Computed values

At the r²SCAN level, Ag4PdPt2 (R-3m) shows a real permittivity ε′ at 633 nm of -7.8 and an ε2 at 633 nm of 15.

According to r²SCAN, Pt2Rh2Y5 (Cmce) has a real permittivity ε′ at 633 nm of -2.7 and an ε2 at 633 nm of 17.

According to r²SCAN, CoCrNb (Imma) has a real permittivity ε′ at 633 nm of 3.3 and an ε2 at 633 nm of 36.

At the r²SCAN level, In3Sn2Sr2 (C2/m) shows a real permittivity ε′ at 633 nm of -9.6 and an ε2 at 633 nm of 23.

According to r²SCAN, LaAl3 (P63/mmc) has a real permittivity ε′ at 633 nm of -11 and an ε2 at 633 nm of 25.

At the r²SCAN level, MoSi2-type PdTi2 shows a real permittivity ε′ at 633 nm of -5.5 and an ε2 at 633 nm of 27.

At the r²SCAN level, Au5BaIn2 (Immm) shows a real permittivity ε′ at 633 nm of -9.2 and an ε2 at 633 nm of 21.

According to r²SCAN, Al3La2Mg (R-3m) has a real permittivity ε′ at 633 nm of -2.4 and an ε2 at 633 nm of 28.

According to r²SCAN, Au2In2Sr (P4/nmm) has a real permittivity ε′ at 633 nm of -16 and an ε2 at 633 nm of 17.

According to r²SCAN+rVV10, Au2BiLa2 (P4/mbm) has a real permittivity ε′ at 633 nm of -4.2 and an ε2 at 633 nm of 18.

At the r²SCAN level, Al9Hf2Li (P4/mmm) shows a real permittivity ε′ at 633 nm of -1.4 and an ε2 at 633 nm of 30.

According to r²SCAN, P2Sn2Ti5 (Cmce) has a real permittivity ε′ at 633 nm of 0.67 and an ε2 at 633 nm of 18.

At the r²SCAN level, B6Mg3Ni20 (Fm-3m) shows a real permittivity ε′ at 633 nm of -8.4 and an ε2 at 633 nm of 17.

At the r²SCAN level, IrPt2Zn8 (Immm) shows a real permittivity ε′ at 633 nm of -3.8 and an ε2 at 633 nm of 18.

According to r²SCAN, Rh2ZrGa (Fm-3m) has a real permittivity ε′ at 633 nm of 7.5 and an ε2 at 633 nm of 19.

According to r²SCAN, GaLaNi (C2/m) has a real permittivity ε′ at 633 nm of 1.2 and an ε2 at 633 nm of 19.

At the r²SCAN+rVV10 level, PtTa2Te6 (C2/m) shows a real permittivity ε′ at 633 nm of 5.0 and an ε2 at 633 nm of 10.

At the r²SCAN level, CCu2Zr4 (Fd-3m) shows a real permittivity ε′ at 633 nm of -0.56 and an ε2 at 633 nm of 20.

At the r²SCAN level, MgTiRh2 (Fm-3m) shows a real permittivity ε′ at 633 nm of 2.2 and an ε2 at 633 nm of 14.

At the r²SCAN level, Cr4HfTa (F-43m) shows a real permittivity ε′ at 633 nm of 2.9 and an ε2 at 633 nm of 50.

According to r²SCAN, Ge2In3Sr2 (C2/m) has a real permittivity ε′ at 633 nm of -5.7 and an ε2 at 633 nm of 21.

According to r²SCAN, Ge6Pd20Y3 (Fm-3m) has a real permittivity ε′ at 633 nm of -3.5 and an ε2 at 633 nm of 12.

At the r²SCAN level, Sc3Pd4Cd (R-3m) shows a real permittivity ε′ at 633 nm of -3.6 and an ε2 at 633 nm of 6.0.

According to r²SCAN, Co5CrP (P4/mmm) has a real permittivity ε′ at 633 nm of -2.9 and an ε2 at 633 nm of 36.

At the r²SCAN level, NpCo2 (R3m) shows a real permittivity ε′ at 633 nm of 2.9 and an ε2 at 633 nm of 32.

At the r²SCAN level, BaPd3Ag2 (P6/mmm) shows a real permittivity ε′ at 633 nm of -0.76 and an ε2 at 633 nm of 22.

According to r²SCAN, PdRh2Zn3Zr3 (P-62m) has a real permittivity ε′ at 633 nm of 2.9 and an ε2 at 633 nm of 20.

At the r²SCAN level, Ca3N6Nb2Ta (C2/m) shows a real permittivity ε′ at 633 nm of 4.3 and an ε2 at 633 nm of 1.9.

According to r²SCAN, Ge2Rh9Sn3Y3 (P-62m) has a real permittivity ε′ at 633 nm of -0.96 and an ε2 at 633 nm of 21.

According to r²SCAN, Ga2NiZr (Cmcm) has a real permittivity ε′ at 633 nm of 3.2 and an ε2 at 633 nm of 19.

According to r²SCAN, RuTi2 (Cmcm) has a real permittivity ε′ at 633 nm of 11 and an ε2 at 633 nm of 29.

According to r²SCAN, Co2La3N3Si2 (I4/mmm) has a real permittivity ε′ at 633 nm of 8.2 and an ε2 at 633 nm of 9.8.